1. amorphous HfO₂ surface with an OH density of 6.7 nm⁻², reaction O-H* + ZrCl4 → O-ZrCl3* + HCl, supercell area of 1.19 nm²: r2SCAN+rVV10 (remark: one patch of a glass that a learned potential made) H–Cl separation at the saddle point for the bond that forms 1.65 Å, Zr–O separation at the saddle point for the bond that forms 2.11 Å, O–H separation at the saddle point for the bond that breaks 1.11 Å, Zr–Cl separation at the saddle point for the bond that breaks 3.47 Å, lower limit on the imaginary-mode wavenumber at the TS 61 1/cm, zero-point correction to the activation energy measured from the separated reactants -0.03 eV
2. Si(111):H with one H bonded to each outermost Si, reaction Si-H* + HfCl4 → Si-HfCl3* + HCl (ligand exchange on a hydrogen-ended surface), surface supercell of 1.15 nm²: r2SCAN+rVV10 TS distance between the H and Cl atoms that become bonded 1.39 Å, TS distance between the Hf and Si atoms that become bonded 2.87 Å, R(Si-H) in the transition-state geometry, bond broken 2.20 Å, R(Hf-Cl) in the transition-state geometry, bond broken 2.68 Å, lower bound on ν‡ (imaginary mode, absolute value) 174 1/cm
3. α-cristobalite SiO₂(101) with a single-silanol surface concentration of 4.9 × 10¹⁴ cm⁻², reaction O-TaCl4* + H → O-TaCl3* + HCl (ligand's removal by a hydrogen atom; following O-H* + TaCl5 → O-TaCl4* + HCl; the grafted Ta is bonded to one O and one OH of the surface), simulation cell of area 1.63 nm²: r2SCAN+rVV10 saddle-point distance R(H···Cl) of the bond formed in the reaction 2.02 Å, saddle-point distance R(Ta···Cl) of the bond broken in the reaction 2.28 Å, imaginary wavenumber of the transition state (lower limit) 442 1/cm
4. OH-terminated amorphous InGaZnO₄ (6.9 OH nm⁻²), reaction O-H* + InCl3 → O-InCl2* + HCl (first ligand exchange), simulation cell of area 1.16 nm²: r2SCAN+rVV10 (remark: one patch of a glass that a learned potential made) saddle-point distance R(H···Cl) of the bond formed in the reaction 1.30 Å, saddle-point distance R(In···O) of the bond formed in the reaction 2.00 Å, saddle-point distance R(O···H) of the bond broken in the reaction 2.42 Å, saddle-point distance R(In···Cl) of the bond broken in the reaction 3.79 Å, imaginary wavenumber of the transition state (lower limit) 316 1/cm
5. amorphous Si₃N₄ slab terminated by F (4.3 per nm²) and NH (4.3 per nm²), reaction N-H* + MoCl5 → N-MoCl4* + HCl, supercell area of 1.16 nm²: r2SCAN+rVV10 (remark: one patch of a glass that a learned potential made; the slab has a lower form) H–Cl separation at the saddle point for the bond that forms 1.45 Å, Mo–N separation at the saddle point for the bond that forms 2.02 Å, N–H separation at the saddle point for the bond that breaks 1.45 Å, Mo–Cl separation at the saddle point for the bond that breaks 2.89 Å, lower limit on the imaginary-mode wavenumber at the TS 489 1/cm, zero-point correction to the activation energy measured from the separated reactants -0.14 eV
6. Ge(100)-(2×1):H, one H per surface dimer atom, reaction Ge-H* + MoO2Cl2 → Ge-MoO2Cl* + HCl (ligand exchange on a hydrogen-ended surface), surface supercell of 1.28 nm²: r2SCAN+rVV10 TS distance between the H and Cl atoms that become bonded 1.53 Å, TS distance between the Mo and Ge atoms that become bonded 2.74 Å, R(Ge-H) in the transition-state geometry, bond broken 1.92 Å, R(Mo-Cl) in the transition-state geometry, bond broken 2.63 Å, lower bound on ν‡ (imaginary mode, absolute value) 408 1/cm
7. Cl-covered Si(001)-2×1, with one P atom just under the site, reaction H(g) + Cl* → HCl(g) (abstraction by a radical) at a surface Si atom, surface supercell of 2.36 nm²: r2SCAN+rVV10 TS distance between the H and Cl atoms that become bonded 1.71 Å, R(Si-Cl) in the transition-state geometry, bond broken 2.20 Å, lower bound on ν‡ (imaginary mode, absolute value) 888 1/cm
8. amorphous TiO2 with 4.1 OH per nm², reaction O-H* + HfCpCl3 → O-Hf(C5H5)Cl2* + HCl (HfCpCl3 = trichloro(cyclopentadienyl)hafnium), 1.46 nm² cell: r2SCAN+rVV10 (remark: one patch of a glass that a learned potential made) H–Cl separation at the saddle point for the bond that forms 1.42 Å, Hf–O separation at the saddle point for the bond that forms 2.19 Å, O–H separation at the saddle point for the bond that breaks 1.43 Å, Hf–Cl separation at the saddle point for the bond that breaks 3.28 Å, lower limit on the imaginary-mode wavenumber at the TS 277 1/cm, zero-point correction to the activation energy measured from the separated reactants -0.07 eV